Calculated properties

At the DFT-PBEsol level, a neutral F interstitial in SrGeF6 (space group R-3) (32-atom cell) shows a largest shift of a host atom of 1.669 Å.

According to EAM (force field), Mo3 Ti4 (space group R-3m, #166) has a lowest optical phonon at the zone centre (negative if imaginary) of 134.6 cm⁻¹.

At the DFT-r2SCAN level, the (0001) surface plane of Ir2 Ru1 Si2 (space group P-3m1, #164) (10.2 Å film) shows a surface energy of 2.21 J/m².

According to HISS, Au1 Cu2 Pd5 (space group I4/mmm, #139) has a density of states within about 0.4 eV of the Fermi level of 0.518 states/eV per atom.

According to DFT-PBEsol, a (0001)-oriented film of Sc3 Zr1 (about 8 Å thick, with Lu for the outermost Sc) has a mean distance to the nearest neighbour of 3.128 Å, a height between the outermost atoms of 5.200 Å and a distance from a replaced site to the nearest atom of the rest of the film of 3.200 Å.

According to DFT-HSE06, C replacing N (site 1 of 4) in ordered In0.25Al0.75N (space group P2_1, #4) (1 in 16) has a substitution energy of 4.66 eV.

At the SG4 level, the (001) surface plane of Ca2SiO4 (dicalcium silicate) (space group C2/c, #15) (8.9 Å film) shows a calculated smallest direct gap of 4.035 eV.

According to DFT-HSE06, a neutral missing Ga atom (site 4 of 4) in ordered GaP0.875As0.125 (space group R3, #146) (32-atom cell) has a calculated widest gap near the Fermi level of 0.408 eV and a calculated gap between filled and empty levels of 0.000 eV.

At the BLYP level, a (110)-oriented film of Ag1 Pd2 Sb1 (about 9 Å thick (on the ordered crystal's own axes), with Cu for the outermost Ag) shows a calculated band gap of 0.00 eV.

At the HSE06+SOC level, the neutral Hf self-interstitial in Br1 Cs2 Hf1 I5 (space group I4mm, #107) (36-atom cell) (remark: doubtful: the moment doesn't fit the electron count, so bands are partly filled on this k-mesh) shows a calculated widest gap near the Fermi level of 0.779 eV, a net spin moment of the cell of 1.875 μB, a largest spin moment on one atom of 0.609 μB and a largest orbital moment on one atom, in size of 0.211 μB.

At the DFT-HSE06 level, Br replacing S (site 2 of 3) in ordered Cd0.75Hg0.25S0.75Te0.25 (space group Pmm2, #25) (1 in 12) shows a calculated widest gap near the Fermi level of 0.834 eV and a calculated gap between filled and empty levels of 0.000 eV.

At the DFT-PBEsol level, the (100) surface plane of Ir3 Zn1 (space group Imm2, #44) (8.2 Å film) shows a surface energy of 2.91 J/m².

According to rMS-RPBEl, Ba2 Fe3 La1 O9 (space group P-3m1, #164) has a density of states within about 0.4 eV of the Fermi level of 0.278 states/eV per atom, a spin polarisation near the Fermi level of -25.94 % and a largest spin moment on one atom of 3.370 μB.

According to DFT-r2SCAN, the (100) surface plane of In4 Sn1 Te5 (space group I4/mmm, #139) (4.4 Å film) has an ionization energy of 5.16 eV.

At the rev-vdW-DF2 level, the (10-10) surface of Y4Ag2ZnAl (space group R-3m) (5.8 Å film) shows a work function of 3.53 eV.

At the DFT-HSE06 level, a neutral missing B atom (3-fold site) in B4 Hf1 Nb2 (space group Immm, #71) (35-atom cell, from the pure elements) (remark: doubtful: it includes the strain energy of another functional's geometry) shows a formation energy of 2.91 eV.

According to DFT-PBEsol, the (10-10) surface plane of Co1 Fe3 Ta2 (space group P6_3/mmc, #194) (4.1 Å film) has a surface energy of 3.37 J/m².

At the SCAN level, Zn replacing Mg (site 2 of 2) in beta-magnesium molybdate (space group C2/m, #12) (1 in 4) shows an onset of strong absorption (10 per μm) of 4.252 eV, a reflectance at 589 nm of 13.17 %, a refractive index at 589 nm of 2.139, an extinction coefficient at 589 nm of 0.000, a refractive index at 193 nm of 2.099 and an extinction coefficient at 193 nm of 0.840.

According to DFT (LDA), a nanosheet of Pt1 Se6 Sn1 Ti1 (space group P312, #149) (2 layers) has an ionization energy of 5.87 eV.

According to DFT-PBEsol, ordered Hg0.5Zn0.5Se (space group I-42d, #122) has a bulk modulus of 58 GPa.

According to DFT-r2SCAN, Au6 Bi1 Sb3 Sn2 (space group Amm2, #38) has a transverse speed of sound in a polycrystal of 1.325 km/s and an elastic Debye temperature of 155.2 K.

At the DFT-PBEsol level, Ni3PdB2 (space group Pm) (remark: doubtful: the cell and its end members may not have kept one structure) shows an energy of mixing from Pd2B and Ni2B in the Pnnm structure of 52.53 meV/atom.

At the HSE12s level, Ir4Cd3Si (space group Fmmm) shows a calculated band gap of 0.00 eV.

At the HSE06+D3(BJ) level, a sheet of Hf2ZrNbS8 (space group Pm) (2 layers) shows a work function of 5.49 eV.